monoclinic hafnia, manganese dopant on a hafnium site (MnHf), charge +2, spin 5/2, about C1 symmetry, nucleus: O with 1 Mn at 2.05 Å and 2 Hf at 2.29 to 2.39 Å, 2.05 Å from the atom with the most spin by r²SCAN on HSE06 geometries → quadrupole coupling eQVzz/h of ¹⁷O -10.1 MHz, net spin on the atom (in its Voronoi cell) 0.767 electrons
alpha-quartz silicon dioxide, tin dopant on a silicon site adjacent to a carbon dopant on an oxygen site (SnSi–CO), charge +1, spin 1/2, about C1 symmetry, nucleus: O with 2 Si at 1.62 Å, 3.04 Å from the atom with the most spin by r²SCAN on HSE06 geometries (remark: this charge is never the stable one) → quadrupole coupling eQVzz/h of ¹⁷O -5.91 MHz, net spin on the atom (in its Voronoi cell) 0.006 electrons